At the r2SCAN meta-GGA level, Ag (Fm-3m) (in tension along [100], other stresses relaxed) (remark: past the first instability in r2SCAN) shows a spacing of the Ag-Ag neighbours stretched most by the load at 42.5% strain in tension of 3.494 Å.